Relaxed structures from a DFT study of these cases:
- Sn on Ga's site with added F near the interface of amorphous HfO2 on amorphous InGaZnO4
- Sn on Ga's site near the interface of amorphous HfO2 on amorphous InGaZnO4

They can include metastable forms and reference structures, such as a clean host or a free molecule. Learned potentials proposed many of the starting structures, and made any amorphous part.

A periodic cell (FGa19Hf40In20O160SnZn20), relaxed in r2SCAN:
261
Lattice="11 0 0 0 11 0 0 0 26.3517" pbc="T T T"
O 7.887 1.076 0.063
O 6.063 8.428 0.1
In 1.739 9.342 0.227
O 4.384 5.736 0.443
O 5.21 0.107 0.461
Ga 0.877 4.374 0.706
O 3.448 8.294 0.677
In 9.552 2.181 0.888
O 10.389 5.626 0.88
Zn 5.263 2.042 0.987
O 0.222 7.991 1.119
O 7.639 9.799 1.538
Zn 7 7.521 1.569
O 7.2 5.451 1.667
In 4.865 9.588 1.814
O 0.76 10.322 1.845
In 1.896 1.072 1.889
In 9.712 9.587 1.854
O 0.768 2.873 1.972
O 1.855 5.403 1.973
Zn 7.29 0.618 2.075
O 3.677 2.176 2.172
Ga 9.009 5.532 2.225
In 3.65 6.635 2.213
O 8.799 7.474 2.301
O 6.634 2.433 2.374
Ga 0.663 6.8 2.47
O 9.277 0.875 2.642
O 9.235 3.683 2.624
Zn 2.95 3.803 2.836
Zn 6.207 4.23 2.845
O 5.388 7.766 2.767
O 3.222 10.482 2.807
O 1.991 7.857 3.139
O 4.53 4.88 3.431
O 5.859 10.873 3.401
O 10.476 5.949 3.636
Ga 1.646 9.655 3.56
Zn 4.253 0.974 3.689
In 0.108 3.859 3.783
Zn 8.175 2.472 3.86
O 10.345 9.306 3.922
O 1.239 0.66 4.081
O 2.008 3.998 4.537
O 7.693 5.966 4.514
In 9.138 7.61 4.504
In 10.21 0.386 4.582
In 5.825 7.17 4.721
Ga 6.852 10.372 4.833
O 3.707 6.83 4.883
O 7.306 8.645 4.985
O 6.804 3.235 5.074
O 8.186 0.656 5.225
O 10.144 2.647 5.157
O 3.769 1.762 5.378
O 2.142 9.494 5.407
In 3.67 4.808 5.483
Ga 7.285 4.798 5.888
In 2.057 0.657 6.068
Zn 5.463 2.147 6.059
Ga 3.022 8.021 6.056
O 5.999 0.07 6.34
O 5.657 5.6 6.284
O 9.886 7.538 6.474
O 0.01 10.742 6.471
O 4.769 8.458 6.69
Zn 0.394 8.796 6.732
Ga 10.557 3.067 6.91
Ga 7.75 0.94 7.082
O 0.068 4.778 7.309
O 1.811 7.438 7.29
O 8.366 4.825 7.376
O 0.961 1.959 7.548
O 3.269 4.553 7.485
Ga 9.74 6.083 7.545
Ga 4.918 10.107 7.477
Zn 5.595 6.958 7.688
O 3.217 10.793 7.712
O 9.161 2.138 7.761
O 6.455 2.186 7.752
Zn 1.708 5.629 7.991
O 8.512 10.545 8.015
In 10.431 0.387 8.407
O 7.266 7.164 8.631
O 0.616 9.5 8.782
In 7.79 3.435 9.001
O 5.871 10.219 9.037
Zn 1.895 2.402 9.128
Ga 4.192 4.59 9.14
O 4.506 6.505 9.206
In 7.739 9.059 9.173
Ga 2.346 10.088 9.197
Zn 5.405 1.592 9.336
O 10.336 6.627 9.263
O 3.792 2.791 9.505
O 6.053 4.479 9.768
O 3.553 8.906 9.932
O 2.372 5.423 10.004
Ga 10.983 8.265 10.021
O 1.957 0.543 10.189
O 10.063 0.877 10.361
O 7.052 1.961 10.418
O 9.24 3.89 10.436
In 6.366 6.467 10.498
Ga 3.146 7.109 10.481
O 9.361 8.92 10.558
Ga 9.685 5.636 10.7
O 4.665 0.686 10.863
O 1.241 2.87 10.925
Sn 5.026 9.8 10.983
O 1.433 7.862 11.078
O 6.643 8.647 11.056
In 8.334 0.652 11.389
Zn 0.57 0.464 11.538
In 3.198 1.927 11.533
Ga 1.709 4.52 11.581
O 8.214 6.318 11.552
O 4.561 6.735 11.805
O 0.037 5.295 11.898
Zn 6.636 2.952 12.057
O 3.444 3.981 12.12
In 10.052 3.211 12.38
In 8.655 8.347 12.512
O 0.278 9.873 12.573
O 4.378 9.427 12.82
O 8.241 2.166 12.908
Ga 4.462 5.248 12.873
F 6.003 1.029 13.038
Ga 1.074 8.279 12.975
O 8.223 10.388 12.973
O 10.891 1.473 13.144
O 6.143 4.442 13.127
O 2.722 1.03 13.332
O 2.049 6.666 13.447
O 10.417 7.451 13.402
O 1.139 3.865 13.581
Zn 7.801 5.66 13.622
Zn 5.609 8.226 13.609
O 7.273 7.5 13.777
Zn 10.187 10.696 13.903
O 9.445 4.57 13.958
Hf 0.242 5.691 14.145
Zn 3.335 10.345 14.164
Hf 1.433 2.072 14.482
Hf 7.336 0.993 14.622
O 4.293 5.583 14.692
O 1.909 8.864 14.71
O 5.652 2.332 15.245
Hf 3.002 7.157 15.283
O 4.739 8.247 15.367
O 8.915 10.889 15.368
O 0.645 0.305 15.512
Hf 5.656 4.292 15.464
O 7.37 5.172 15.605
O 8.397 2.372 15.728
O 1.673 5.665 15.835
O 6.071 10.856 15.796
O 2.865 2.618 15.872
O 0.073 2.784 15.925
O 10.212 6.008 15.911
O 3.324 10.749 16.065
Hf 9.183 4.257 16.175
Hf 9.956 1.151 16.541
Hf 4.51 1.274 16.585
Hf 1.319 9.76 16.712
Hf 5.859 9.076 16.841
O 7.519 8.048 16.942
O 2.408 7.878 17.143
O 10.811 8.276 17.119
O 5.395 4.402 17.397
Hf 0.591 6.421 17.437
Hf 1.752 3.363 17.489
O 10.884 4.346 17.654
O 10.461 10.619 17.817
O 8.301 4.656 17.947
O 5.094 7.457 17.965
O 5.86 1.524 18.081
Hf 9.053 8.78 18.137
Hf 6.747 6.147 18.202
O 9.328 1.999 18.289
O 3.477 2.315 18.288
O 2.234 10.299 18.362
O 5.074 9.987 18.547
O 2.109 5.163 18.556
O 7.932 10.408 18.553
O 1.032 2.004 18.691
Hf 3.531 8.537 19.032
Hf 5.219 3.262 19.178
O 8.13 7.227 19.225
Hf 9.812 3.8 19.293
O 10.592 6.163 19.313
Hf 9.677 0.448 19.634
Hf 2.557 0.874 19.703
O 1.669 7.802 19.706
Hf 6.313 0.296 19.764
O 5.848 5.346 19.759
O 9.988 8.98 19.973
O 6.844 2.555 20.191
O 4.561 1.31 20.4
Hf 1.385 5.789 20.37
O 8.629 4.814 20.531
O 0.512 0.204 20.624
O 2.988 9.961 20.63
O 0.41 4.067 20.726
O 4.262 7.64 20.681
O 9.689 2.231 20.751
O 4.155 3.867 20.801
O 8.116 0.196 20.918
Hf 9.269 6.715 20.917
Hf 0.793 9.156 21.05
O 2.269 2.031 21.4
O 5.99 9.953 21.459
Hf 4.676 5.757 21.606
Hf 7.545 3.59 21.755
O 0.164 7.05 21.757
Hf 0.373 2.269 21.869
O 7.917 7.851 21.87
O 2.55 5.956 21.986
Hf 4.129 2.366 22.328
O 6.513 5.236 22.311
Hf 4.184 9.251 22.264
Hf 7.904 9.804 22.391
O 2.084 8.713 22.613
O 10.082 9.576 22.572
O 4.029 0.253 22.846
O 6.168 2.456 22.889
O 8.957 5.651 22.864
O 5.094 7.418 23.105
O 4.155 4.319 23.22
O 8.735 2.909 23.252
Hf 1.536 6.983 23.449
O 0.61 0.842 23.452
O 0.419 3.426 23.519
Hf 7.256 6.754 23.571
O 8.524 0.147 24.011
O 7.267 8.795 24.118
O 3.271 2.149 24.305
Hf 9.704 4.439 24.342
Hf 10.406 10.443 24.372
O 3.961 9.292 24.52
O 6.13 0.33 24.56
Hf 7.329 2.008 24.568
O 0.099 6.045 24.6
O 2.954 6.362 24.707
Hf 4.133 0.268 24.869
O 5.895 5.867 24.892
O 0.615 8.654 24.885
Hf 1.209 2.088 24.997
Hf 4.009 4.372 25.185
O 8.49 6.383 25.267
Hf 4.581 7.44 25.321
O 8.249 3.625 25.602
O 5.581 3.094 25.734
Hf 7.274 10.05 25.79
O 10.805 0.83 25.924
O 10.751 3.365 25.919
Hf 10.161 7.3 25.866
O 9.308 9.281 25.91
O 2.266 3.714 26.012
O 2.389 0.408 26.109
Zn 6.864 4.844 26.224

A periodic cell (FGa19Hf40In20O160SnZn20), relaxed in HSE06:
261
Lattice="11 0 0 0 11 0 0 0 26.3517" pbc="T T T"
O 7.926 1.034 0.046
O 6.098 8.393 0.067
In 1.758 9.313 0.218
O 4.404 5.715 0.425
O 5.232 0.072 0.473
Ga 0.898 4.334 0.707
O 3.468 8.276 0.662
In 9.572 2.129 0.883
O 10.417 5.594 0.858
Zn 5.278 2.009 0.996
O 0.232 7.965 1.113
Zn 7.024 7.474 1.541
O 7.682 9.752 1.503
O 7.224 5.397 1.668
In 4.886 9.55 1.803
In 9.736 9.547 1.839
O 0.791 10.279 1.837
In 1.925 1.026 1.899
O 0.833 2.845 1.986
O 1.879 5.376 1.955
Zn 7.309 0.562 2.057
O 3.693 2.132 2.183
Ga 9.037 5.484 2.198
In 3.667 6.602 2.178
O 8.819 7.423 2.282
O 6.655 2.384 2.38
Ga 0.682 6.761 2.449
O 9.303 0.83 2.619
O 9.274 3.637 2.609
O 5.405 7.726 2.732
Zn 2.968 3.765 2.84
O 3.253 10.43 2.804
Zn 6.233 4.187 2.876
O 2.018 7.81 3.111
O 4.542 4.868 3.423
O 5.894 10.811 3.395
Ga 1.682 9.604 3.537
O 10.499 5.904 3.606
Zn 4.292 0.921 3.682
Zn 8.191 2.432 3.842
In 0.139 3.833 3.773
O 10.329 9.266 3.896
O 1.259 0.589 4.065
In 10.223 0.341 4.548
O 2.032 4.003 4.539
O 7.722 5.939 4.51
In 9.148 7.574 4.477
In 5.864 7.136 4.674
Ga 6.868 10.343 4.849
O 3.763 6.848 4.896
O 6.814 3.235 5.047
O 7.318 8.612 4.969
O 10.217 2.585 5.128
O 8.2 0.644 5.201
O 3.793 1.676 5.372
O 2.108 9.42 5.397
In 3.687 4.834 5.462
Ga 7.301 4.781 5.885
In 2.067 0.598 6.038
Zn 5.46 2.145 6.076
Ga 3.068 8.014 6.083
O 6.025 0.06 6.346
O 5.69 5.609 6.258
O 9.946 7.459 6.42
O 10.99 10.704 6.431
O 4.779 8.493 6.729
Zn 0.433 8.747 6.654
Ga 10.664 2.969 6.874
Ga 7.764 0.96 7.052
O 0.124 4.696 7.233
O 1.856 7.36 7.276
O 8.361 4.836 7.392
O 1.041 1.873 7.531
O 3.359 4.442 7.453
Ga 9.816 5.999 7.481
Ga 4.916 10.147 7.498
O 9.225 2.125 7.732
O 6.505 2.216 7.725
Zn 5.618 6.973 7.653
O 3.182 10.731 7.668
Zn 1.779 5.529 7.933
O 8.467 10.541 7.979
In 10.415 0.298 8.356
O 7.193 7.276 8.681
O 0.659 9.451 8.714
In 7.866 3.395 8.958
Zn 2.077 2.23 9.087
Ga 4.254 4.523 9.137
O 4.547 6.404 9.146
O 5.757 10.422 9.105
O 10.342 6.463 9.225
In 7.665 9.164 9.226
Ga 2.371 10.012 9.185
Zn 5.522 1.471 9.45
O 3.948 2.728 9.531
O 6.155 4.438 9.949
O 2.398 5.38 9.913
Ga 10.983 8.143 9.851
O 3.634 8.89 9.93
O 2.196 0.48 10.212
O 10.153 0.771 10.294
O 7.222 1.902 10.343
Ga 3.186 7.075 10.396
O 9.387 8.782 10.403
In 6.341 6.541 10.508
O 9.076 3.873 10.644
Ga 9.644 5.614 10.733
O 1.376 2.806 10.842
O 1.436 7.804 10.926
O 6.6 8.786 11.058
Sn 4.942 9.881 11.145
O 4.901 0.823 11.264
Ga 1.667 4.5 11.439
Zn 0.675 0.587 11.467
In 8.476 0.745 11.48
O 8.184 6.358 11.537
In 3.282 2.019 11.61
Zn 6.785 3.346 11.734
O 4.542 6.727 11.71
O 0.046 5.28 11.877
O 3.351 4.087 12.17
In 8.663 8.312 12.406
In 9.875 3.307 12.627
O 1.046 10.078 12.714
O 8.975 10.278 12.732
Ga 1.184 8.27 12.799
Ga 4.395 5.358 12.909
O 4.124 9.373 12.871
O 10.812 1.546 13.025
O 7.928 2.173 12.967
O 6.099 4.537 13.14
F 6.417 10.799 13.216
O 10.505 7.564 13.273
O 2.663 1.298 13.425
O 2.114 6.755 13.434
O 0.975 3.928 13.694
O 7.217 7.703 13.713
Zn 7.627 5.856 13.756
Zn 10.458 10.664 13.834
Zn 5.658 8.699 13.862
O 9.313 4.773 13.961
Zn 2.851 10.412 13.994
Hf 0.281 5.812 14.149
Hf 1.256 2.157 14.565
Hf 7.057 1.082 14.694
O 4.293 5.627 14.744
O 1.791 8.826 14.9
O 5.321 2.307 15.151
Hf 3.05 7.29 15.342
O 8.556 10.968 15.326
Hf 5.616 4.279 15.447
O 0.377 0.302 15.485
O 4.787 8.34 15.546
O 10.577 2.747 15.687
O 7.28 5.271 15.699
O 8.03 2.495 15.814
O 1.681 5.814 15.799
O 10.229 6.016 15.917
O 5.831 10.904 15.911
O 2.573 2.682 16.031
O 3.009 10.886 16.014
Hf 9.134 4.286 16.128
Hf 9.632 1.14 16.479
Hf 4.363 1.209 16.621
Hf 1.248 9.794 16.725
O 7.555 7.863 16.944
Hf 5.994 9.143 17.063
O 2.426 7.889 17.241
O 10.794 8.254 17.169
O 5.348 4.368 17.377
Hf 0.617 6.423 17.429
O 10.965 4.262 17.595
Hf 1.829 3.368 17.759
O 10.247 10.614 17.754
O 8.364 4.646 17.954
O 5.836 1.542 18.078
Hf 6.803 6.129 18.129
O 5.185 7.54 18.095
Hf 9.017 8.716 18.142
O 9.266 1.955 18.313
O 7.512 10.108 18.328
O 3.47 2.254 18.387
O 2.103 10.293 18.43
O 4.853 10.101 18.549
O 2.164 5.218 18.606
O 0.972 1.973 18.848
Hf 3.506 8.536 19.05
Hf 5.271 3.261 19.187
Hf 9.852 3.734 19.253
O 10.604 6.116 19.305
O 8.166 7.175 19.261
Hf 9.869 0.435 19.647
Hf 6.302 0.301 19.716
O 5.879 5.305 19.719
Hf 2.591 0.803 19.788
O 1.653 7.796 19.756
O 10.017 9.135 19.92
O 6.857 2.517 20.223
Hf 1.384 5.811 20.402
O 4.589 1.276 20.453
O 8.669 4.72 20.514
O 8.177 0.078 20.706
O 0.598 0.201 20.726
O 0.441 4.06 20.714
O 4.253 7.618 20.709
O 2.997 9.924 20.67
O 9.746 2.195 20.765
O 4.187 3.845 20.801
Hf 9.27 6.594 20.926
Hf 0.798 9.133 21.09
O 2.316 2.033 21.439
O 6.034 9.943 21.459
Hf 4.698 5.73 21.578
Hf 7.568 3.575 21.774
O 0.151 7.033 21.762
Hf 0.419 2.284 21.882
O 7.987 7.813 21.869
O 2.559 5.923 22.004
Hf 4.169 2.343 22.337
O 6.534 5.236 22.282
Hf 4.222 9.218 22.275
Hf 7.947 9.775 22.318
O 2.107 8.675 22.633
O 10.129 9.563 22.558
O 4.056 0.224 22.863
O 6.206 2.444 22.913
O 8.949 5.572 22.852
O 5.134 7.397 23.112
O 4.187 4.295 23.214
O 8.763 2.882 23.26
O 0.627 0.839 23.466
O 0.441 3.416 23.543
Hf 1.561 6.952 23.459
Hf 7.27 6.739 23.565
O 8.543 0.131 23.953
O 7.313 8.789 24.069
O 3.307 2.126 24.322
Hf 9.72 4.41 24.361
Hf 10.418 10.431 24.363
O 3.997 9.264 24.516
O 6.152 0.314 24.578
Hf 7.365 1.975 24.567
O 0.109 6.024 24.588
O 2.975 6.335 24.707
Hf 4.158 0.238 24.874
O 5.924 5.84 24.887
O 0.636 8.634 24.891
Hf 1.235 2.058 25.007
Hf 4.023 4.343 25.171
O 8.522 6.364 25.241
Hf 4.605 7.409 25.313
O 8.265 3.593 25.602
O 5.591 3.082 25.759
Hf 7.301 10.012 25.761
O 10.829 0.792 25.924
O 10.764 3.316 25.938
Hf 10.182 7.281 25.853
O 9.332 9.257 25.877
O 2.276 3.696 25.998
O 2.41 0.375 26.114
Zn 6.853 4.785 26.23
